{"compound": "PH₃(ads) on a-InGaZnO₄, OH site density 6.9 /nm²", "system": "non-dissociative adsorption, θ = 0.86 nm⁻²", "method": "r2SCAN+rVV10", "remark": "one small patch, and a learned potential made the glass; the surface is metastable, as it has a lower form", "shortest bond from adsorbate P to surface Ga [Å]": 2.74, "largest change in P-H bond length on adsorption [Å]": -0.013}
{"compound": "non-crystalline SiO₂ carrying 4.1 Si-CH₃ moieties per nm²", "system": "etch step (*O)2Si(CH3)2 + HF(g) + NH3(g) → (*O)2SiF(CH3) + CH4(g) + NH3(g) (HF replacing CH3, with NH3 as the proton's relay), Si site, starting coordination 2 O (1.64, 1.65 Å) + 2 C (1.84, 1.85 Å), rupture of the 1.84 Å bond, lateral cell area 1.45 nm²", "method": "RPBE//r2SCAN+rVV10", "remark": "not checked against measurements; may include the release of crowding strain; one patch of a glass that a learned potential made; one site of one small amorphous model", "reaction energy (from the separated reactants to the separated products) [eV]": -2.36, "reaction energy (from the separated reactants to the adsorbed products, before desorption) [eV]": -2.24}
{"compound": "amorphous indium gallium zinc oxide with an atomic ratio of In:Ga:Zn = 2:1:1", "system": "O atom (neighbours Ga at 1.84 Å (which has 4 O), In at 2.10 Å (4 O), In at 2.20 Å (5 O); 2.59 Å from the defect) at an O vacancy holding one H (charge -1; as H on metal; the missing O was bonded to 2 In and 2 Zn; nearest metals Zn at 1.5 Å, Zn at 2.1 Å, In at 2.5 Å, In at 2.5 Å and In at 2.9 Å)", "method": "HSE06 ΔSCF on r2SCAN geometries", "remark": "not checked against measurements; a learned potential made the glass; it may ionize in a larger cell; metals trap two of the electrons, and in HSE06 such forms are almost never as stable as charge +1; includes a lasting rearrangement of the glass; without the cell's charged background, about 0.2 eV higher per unit of positive charge", "core-level O 1s binding-energy shift (relative to its element's mean in the defect-free film) [eV]": 0.52}
{"compound": "H-passivated Si(111) surface with one H bonded to each top-layer Si", "system": "band of the C-H stretch of CH2 bonded to C and N (the higher in wavenumber of 2 such; 3 modes per cell) at the reacting site after the step Si-H* + Hf(NEtMe)4 → Si-Hf(NEtMe)3* + HNEtMe, supercell cross-section 1.2 nm²", "method": "rev-vdW-DF2", "remark": "the product may have lower forms", "harmonic wavenumber (intensity-weighted mean) [cm-1]": 2965}
{"compound": "hydroxylated monoclinic HfO₂(-111) slab carrying 2.3 bridging and 2.3 terminal OH groups per square nanometer", "system": "band of the bend of OH bonded to two Hf (the 3rd highest in wavenumber of 5 such; one mode per cell) at the reacting site after the step (O)2HfCl2* + H2O → (O)2HfCl(OH)* + HCl (earlier: HfCl4 binds at O-H and loses Cl as HCl, then the grafted group loses Cl as HCl to another O-H), supercell cross-section 1.3 nm²", "method": "DFT (PBEsol)", "remark": "not checked against measurements; the product may have lower forms; rough, from few k-points", "infrared intensity (per cell, summed over both in-plane directions) [km/mol]": 71}
{"compound": "interstitial O near the a-HfO₂/a-InGaZnO₄ interface", "system": "within amorphous InGaZnO₄, 1.4 Å off interface 1, attached to 1 O in charge state q = +2, to 1 Ga and 3 Zn in charge state q = -2", "method": "HISS", "remark": "one site in one model; includes a wider rearrangement of the stack; the defect moves or rebonds away from this site; not converged with the cell's size; the same calculation in HSE06 missed its lab check", "transition level above valence band of amorphous InGaZnO4 (+2/0) [eV]": 1.90}
{"compound": "hexagonal lanthanum oxide", "space_group": "P-3m1, trigonal", "system": "Ru_La, chemical potentials referenced to the elemental phases", "method": "rev-vdW-DF2 with HSE06 band edges", "remark": "not checked against measurements", "formation energy with Fermi level in mid gap [eV]": 8.29, "most stable charge with Fermi level in mid gap [e]": 0.00}
{"compound": "Ti-adatom-covered C49-TiSi₂(021) (Si-terminated, axes a < c < b)", "system": "cell cross-section 1.36 nm^2", "method": "rev-vdW-DF2", "remark": "not checked against measurements; the surface itself rearranges; lies above a mixture of thinner and denser layers in rev-vdW-DF2", "mean formation energy per adsorbate (7.4 per nm², against Ti(s)) [eV]": -0.12}
{"compound": "gas-phase reaction Rh(acac)(cod) → Rh(cod) + acac", "system": "acac: acetylacetonato, cod: 1,5-cyclooctadiene", "method": "a collision-limit estimate on CCSD(T)//PBE0-D3(BJ)", "remark": "not checked against measurements", "log10 of an upper bound on the high-pressure rate constant in s⁻¹ (200 °C)": -26.3, "log10 of an upper bound on the high-pressure rate constant in s⁻¹ (300 °C)": -17.9, "log10 of an upper bound on the high-pressure rate constant in s⁻¹ (400 °C)": -12.0}
{"compound": "gaseous FeF2(CO)2", "system": "name: dicarbonyldifluoroiron", "method": "ωB97X-D3(BJ)", "Hirshfeld charge on the Fe atom [e]": 0.38, "Hirshfeld charge on each F atom [e]": -0.35, "Hirshfeld charge on each carbonyl ligand [e]": 0.16, "Hirshfeld spin population on the Fe atom": 3.60, "Hirshfeld spin population on each F atom": 0.16, "Hirshfeld spin population on each carbonyl ligand": 0.03}
{"compound": "N_O at the 180° domain wall on (110) in polar orthorhombic HfO₂ (space group Pca2_1)", "system": "with the tetragonal pattern reversed and the polar layers in register, charge -1, defect at (0.25, 0.75, 0.25) of the non-polar parent's cell, 3-fold O site, one defect per 73 Å² of wall", "method": "r2SCAN+rVV10", "shortest bond of N (at its best place at the wall) [Å]": 2.00, "Bader charge of N (at its best place at the wall) [e]": -1.70, "shortest bond of N (in its preferred domain) [Å]": 2.00, "Bader charge of N (in its preferred domain) [e]": -1.71}
{"compound": "amorphous indium gallium zinc oxide with an atomic ratio of In:Ga:Zn = 4:2:3", "system": "Ga atom (neighbours O at 1.81, 1.87 and 1.93 Å; H at 1.56 Å; nearest metal Zn at 2.87 Å; 1.56 Å from the defect) at an O vacancy holding one H (charge +1; as H on metal; the missing O was bonded to 1 In, 1 Ga and 1 Zn; nearest metals Ga at 1.9 Å, Zn at 2.3 Å, In at 2.6 Å, Zn at 3.0 Å and In at 3.5 Å)", "method": "LAK on r2SCAN geometries", "remark": "such values missed their lab check; a learned potential made the glass", "quadrupole coupling C_Q of ⁷¹Ga [MHz]": 26.5, "field-gradient asymmetry η": 0.86}